{"formula": "interstitial H near the interface of SiO2 on the polar faces of 4H-SiC (model 3)", "case": "0.1 Å into the amorphous SiO2 from interface 2, the C face, (000-1), of 4H-SiC against SiO2, bonded to 1 C at charge +1, bonded to 1 Si at charge -1", "xc": "TASK", "remark": "one site in one model; its depth differs with its charge; the same calculation in HSE06 missed its lab check", "U_eff = E(q+1) + E(q−1) − 2E(q) at q = 0 [eV]": -2.22}